Simulation summary

## am-SiO2 with a surface OH concentration of 4.1 per nm², O atom (in C3H9OSi; bonded to C and Si; accepting an H bond from O) of the adsorbed product of the step O-H* + SiMe3(OMe) → O-SiMe2(OMe)* + CH4, θ = 0.69 nm⁻²
PBEsol ΔSCF on r2SCAN+rVV10 geometries results
remark: its lab check passed, but had no case like this; one small patch, and a learned potential made the glass; the surface is metastable, as it has a lower form; the product may have lower forms
O 1s BE (vs. E_vac of the adsorbate-free surface, one-point calibration to experiment): 538.33 eV
O 1s relative binding energy (substrate line set to zero): 0.17 eV